Simulation summary

Formula & Symmetry & Functional & Remark & E − E(P-3m1) [meV atom⁻¹] \\
\hline
MgTe & Fm-3m & r2SCAN+D3(BJ) & doubtful: two programs disagree under rev-vdW-DF2 & -31.84 \\